First-principles data

According to rev-vdW-DF2, an ordered monolayer of the sulfonic acid C18H38O3S (R-SO3H → RSO3* + ½ H2, R = octadecyl) on clean NiAl(110) (4.33 molecules per nm², 1 per cell) (remark: this kind of calculation missed its lab check; such tilts were far too large) has a tilt of the tails from the surface normal of 37 degrees.
According to r2SCAN, a substitutional Ba dopant in cubic diamond (C) (charge -2) has a distance from Ba to C (the 4 nearest C) of 2.11 Å and a stretching force constant between Ba and C (the 4 nearest C) of 19.7 eV/Å².
At the RPBE level, diffusion of the pair of substitutional P and a vacancy on Al sites along the (112)[1-10] symmetric tilt grain boundary in θ-CuAl2 (remark: not checked against measurements; a path might leave an antisite behind; a lower path may exist) shows a migration barrier (along [1-10]) of 1.25 eV, a migration barrier in the easiest direction minus the bulk's of 0.24 eV and a migration barrier in the easiest direction minus the bulk's, plus the segregation energy of -0.64 eV.
According to rev-vdW-DF2, the reaction Al(CH3)2Cl* → Al(CH3)Cl* + CH3* on Al-terminated RuAl(100) precovered with 2.5 acac per nm² (1.61 nm² cell, acac: acetylacetonate) (remark: this method missed its lab check on clean surfaces' barriers; the saddle has no imaginary mode on a rigid slab; any barrier to entering the layer is left out) has an energy of the transition state relative to the gas-phase reactant of -0.80 eV.
According to ωB97X-D3(BJ), the first-order saddle point on the gas-phase protolysis pathway from Al(CH3)(OH)Cl + H2O to Al(OH)2Cl + CH4 (singlet path) has a H-C distance (forming bond) of 1.47 Å and a H-C Mayer bond order (forming bond) of 0.38.
At the r²SCAN+rVV10 level, polar orthorhombic (Pca21) Hf0.5Zr0.5O2 with Na on 6.25% of the cation sites and compensating vacancies on 4.69% of the O sites (stress-free, one quasi-random Hf15Zr15Na2O61 cell) (remark: not checked against measurements) shows a lattice constant a of 5.220 Å, a lattice constant b of 5.052 Å and a lattice constant c of 5.102 Å.
According to DD-PBE0 on HSE06 geometries, Ge-site Y in α-quartz GeO2 (charge +2, spin 3/2, about C1 symmetry, nucleus: O with 2 Ge at 1.75 to 1.76 Å, 5.41 Å from the atom with the most spin) (remark: a lower, rearranged state exists; a state with opposed spins is lower; the ground state is unsure) has an isotropic ¹⁷O hyperfine coupling a of -4.54 MHz, an axial ¹⁷O hyperfine coupling b (A∥ = a + 2b) of -1.23 MHz, a quadrupole coupling eQVzz/h of ¹⁷O of -7.24 MHz and a net spin on the atom (in its Voronoi cell) of 0.019 electrons.
At the HSE06 on r²SCAN geometries level, rutile GeO2 (P42/mnm) with Hf on 4.17% of the Ge sites (1.5×10²¹ cm⁻³) (periodic array of neutral dopants, at the undoped r2SCAN lattice, no spin-orbit coupling) (remark: not checked against measurements) shows a mean energy of the lowest Hf d level in the conduction band (above the valence band edge) of 6.10 eV, a bottom of the lowest Hf d level in the conduction band (above the valence band edge) of 6.10 eV, a top of the lowest Hf d level in the conduction band (above the valence band edge) of 6.10 eV, a filling of the lowest Hf d level in the conduction band of 0.0 % and a share on Hf of the lowest Hf d level in the conduction band of 41 %.
At the RPBE on r²SCAN geometries level, Fe diffusing by the vacancy mechanism in Ta (Im-3m, no. 229) (on Ta's site, paired with a vacancy of Ta) (remark: the same calculation in r2SCAN missed its lab check on differences between solutes) shows an activation energy of diffusion with equilibrium vacancies of 3.97 eV and an activation energy of diffusion at a fixed vacancy concentration of 1.02 eV.
At the optB86b-vdW level, a bilayer of GaSe-type GaInTe2 (Te-Ga-In-Te from the bottom) on GaSe-type GaInTe2 (Te-In-Ga-Te from the bottom) in AbbA BaaB stacking (sites lettered from the bottom, anions in capitals) (remark: not checked against measurements) shows an interlayer shear mode of rigid layers of 11.7 cm-1 and an interlayer breathing mode of rigid layers of 21.3 cm-1.
According to PBEsol, a CuInP2S6-type monolayer of AgInP2Se6 (relaxed from a polar start, dipole pointing down) (remark: not checked against measurements; it has no polar well) has a valence band maximum relative to the vacuum above of -5.286 eV and a conduction band minimum relative to the vacuum above of -4.382 eV.
At the r2SCAN level, an O atom (bonded to 1 Ga and 3 Zn; 3.27 Å from the defect) at interstitial H (charge -1; as H on metal; nearest metals Zn at 1.6 Å, Zn at 1.7 Å, Zn at 2.9 Å, Zn at 3.1 Å and Zn at 3.2 Å) in amorphous 1:3:6 indium-gallium-zinc oxide (remark: such values missed their lab check; a learned potential made the glass; usually not the lowest form at this charge; includes a lasting rearrangement of the glass) shows a quadrupole coupling C_Q of ¹⁷O of -1.81 MHz and a field-gradient asymmetry η of 0.81.
According to transition-state theory on RPBE with r²SCAN+rVV10's prefactor, a single Ti atom adsorbed at a close-packed step of Ag(100) (remark: the same calculation in r2SCAN+rVV10 missed its lab check on barriers; the adatom is metastable, as it's lower once it enters or rearranges the surface; the prefactor is assumed, and may be tenfold off; only a scale, as the barrier is under 3 kT) has a rate per path of descending the step by exchange (400 °C) of 2.6e+11 s⁻¹.
At the PBEsol on r²SCAN geometries level, Pt on Nb's site in NbSi2 (P6222) (rich limits set by the pure elements or spontaneous vacancies, ignoring other compounds) (remark: not checked against measurements) shows a solution energy (Nb-rich, Pt from bulk Pt) of 1.66 eV and a solution energy (Si-rich, Pt from bulk Pt) of -0.31 eV.
According to rev-vdW-DF2, the reaction Ru(cymene)(chd)* → Ru(chd)* + cymene* on Ru(0001) precovered with 5.0 O per nm² (1.59 nm² cell, chd: 1,3-cyclohexadiene, cymene: p-cymene) (remark: this method missed its lab check on clean surfaces' barriers; DFT didn't follow the whole path) has an activation barrier from the adsorbed reactant of 0.98 eV.
According to r²SCAN+rVV10, the band of the O-H stretch of hydrogen-bonded OH bonded to Si (the lower in wavenumber of 2 such; one mode per cell) at the reacting site after the step O-MoCl4* + H2O → O-MoCl3(OH)* + HCl (earlier: MoCl5 binds at O-H and loses Cl as HCl) on Q³ α-cristobalite SiO2(101) surface (4.9 SiOH nm⁻²) (1.6 nm² cell) (remark: such values missed their lab check in r2SCAN+rVV10; the product may have lower forms; rough for a hydrogen-bonded group) has an anharmonic wavenumber (Morse estimate) of 3367 cm-1.
According to DD-PBE0 on HSE06 geometries, La-site Sr next to an O vacancy in A-La2O3 (charge 0, spin 1/2, on the O site with 6 La at a mean 2.73 Å, about Cs symmetry, nucleus: La with 7 O at 2.35 to 2.73 Å, 3.82 Å from the atom with the most spin, mean of 2 alike) (remark: the isotropic part lacks core polarization) has an isotropic ¹³⁹La hyperfine coupling a of 11.2 MHz and an axial ¹³⁹La hyperfine coupling b (A∥ = a + 2b) of 0.19 MHz.
At the RPBE//rev-vdW-DF2 level, CH3CH(CH3)O on the Si/Ti-terminated C54 TiSi2(131) surface (a < b < c setting) (remark: the same calculation in rev-vdW-DF2 missed its lab check) shows a formation energy (against CH4(g), H2O(g) and H2(g)) of 1.30 eV.
According to r²SCAN+rVV10//rev-vdW-DF2, cyclo[CCCCHCH] adsorbed on Al-terminated D0₂₃-ZrAl3(110) (remark: the same calculation in rev-vdW-DF2 missed its lab check) has a formation energy (against CH4(g) and H2(g)) of 7.44 eV.
At the LC-ωPBE-D3(BJ)/SMD//B3LYP-D4 level, the aqueous oxidation of the Si-Si bond of SiH2-Si on an edge of a ten-atom cage cut from silicon and capped with H, as on a (100) face (a cluster model of silicon) by H2O2 with HCl (3 further explicit waters, etchant at 1 mol/L, its parts already together, one-step oxidation) (remark: this method missed its lab check; the change with temperature is unreliable) shows a log10 of the Eyring rate per bond in s⁻¹ (80 °C, 1 mol/L of preassociated etchant) of -10.7.
At the TASK level, V_Al with 2 added H near the a-Al2O3/a-InGaZnO4 interface (1.8 Å into the amorphous Al2O3 from interface 1) (remark: one site in one model; one charge is only metastable; the glass itself may hold the carrier; the same calculation in HSE06 missed its lab check) shows a transition level above valence band of amorphous InGaZnO4 (+1/0) of -0.55 eV and a transition level above valence band of amorphous InGaZnO4 (0/-1) of -0.09 eV.
At the DD-PBE0 on HSE06 geometries level, Zr-site Sc next to an O vacancy in monoclinic ZrO2 (charge +2, spin 1/2, on the O site with 3 Zr at a mean 2.09 Å, about C1 symmetry, nucleus: O with 2 Zr at 2.05 to 2.18 Å and 1 Sc at 2.11 Å, 2.51 Å from the atom with the most spin) shows an isotropic ¹⁷O hyperfine coupling a of -23.2 MHz, an axial ¹⁷O hyperfine coupling b (A∥ = a + 2b) of -21.4 MHz, a quadrupole coupling eQVzz/h of ¹⁷O of 1.86 MHz and a net spin on the atom (in its Voronoi cell) of 0.128 electrons.
According to r2SCAN, the In impurity at the Mo(110)/bcc-Ta(110) coincidence-site-lattice interface (one solute atom per 0.63 nm², matched at 9:8 surface cells, rotated by 19.5°, Ta strained by 1.1% and 1.1%) (remark: not checked against measurements; an idealized interface, with no sites tried inside the Ta; an atom of the conductor has entered the other material) has a free-surface segregation energy from a substitutional site in bulk Mo (negative if bound) (solute on the Mo fracture surface) of -2.71 eV.
According to HSE06-D3//r²SCAN+rVV10, SiMe3(NMe2) adsorbed on β-Si3N4(0001) with 6.0 Cl and 6.0 NH per nm² (coverage 0.67 per nm², intact) (remark: not checked against measurements) has an adsorption energy (negative if bound) of -0.48 eV.